{"compound": "Ga2NAs", "space_group": "R3m", "system": "at 3 GPa", "method": "r2SCAN meta-GGA", "change in cell volume [%]": -2.775}
{"compound": "SrZnSi₂N₄", "space_group": "I4̄", "method": "WC", "conduction-band effective mass [m₀]": 0.33}
{"compound": "NaCdPO₄", "space_group": "I4̄", "system": "-1.5% (100) biaxial strain", "method": "r2SCAN meta-GGA", "static εr": 5.7}
{"compound": "CsHg₂GaSe₄", "space_group": "I222", "method": "TM", "V/N [Å3/atom]": 31.3}
{"compound": "TaCr₂Mn", "space_group": "F4̄3m", "system": "under biaxial strain of +2.4% in the (111) plane, other dimensions fixed", "method": "PET-OMat-S (machine-learned potential)", "lowest q = 0 optical phonon frequency ν_opt (minus sign if imaginary) [cm⁻¹]": 202.2}
{"compound": "CaLaZr₂O₆", "space_group": "R32", "method": "DFT (PBEsol)", "V/N [Å3/atom]": 13.4}
{"compound": "Zr3Ga", "space_group": "P63/mmc", "method": "r2SCAN meta-GGA", "lowest q = 0 optical phonon frequency ν_opt (minus sign if imaginary) [cm⁻¹]": 87.88}
{"compound": "Ag2Bi2O2SSe", "space_group": "P4mm", "method": "HISS+SOC", "theoretical lowest direct band-gap energy E_dir [eV]": 1.551}
{"compound": "KNaCa₂Br₆", "space_group": "R3", "system": "in the unit cell of KNaSr₂Br₆", "method": "MACE-MPA-0+D3(BJ) (machine-learned potential)", "lowest q = 0 optical phonon frequency ν_opt (minus sign if imaginary) [cm⁻¹]": 40.35}
{"compound": "KCd₂InSe₄", "space_group": "I4̄2m", "method": "r2SCAN meta-GGA", "unit cell dimension a [Å]": 6.898, "lattice parameter c [Å]": 10.37, "density ρ [g cm⁻³]": 4.676, "mean NN distance [Å]": 2.678, "shortest In–X distance (X in the first shell) [Å]": 2.578, "distance from In to its farthest first-shell neighbor [Å]": 2.578}
{"compound": "BaScB₂O₆", "space_group": "R3̄", "method": "DFT (PBEsol)", "C33 [GPa]": 82.39, "C44 [GPa]": 13.06, "Hill-averaged Poisson ratio": 0.354, "vL (polycrystal) [km s⁻¹]": 5.511, "polycrystalline shear wave velocity [km s⁻¹]": 2.622, "Debye temperature ΘD from the average sound velocity [K]": 374.5}
{"compound": "GeHf₃O₈", "space_group": "P2/m", "method": "BLYP", "V/N [Å3/atom]": 12.4}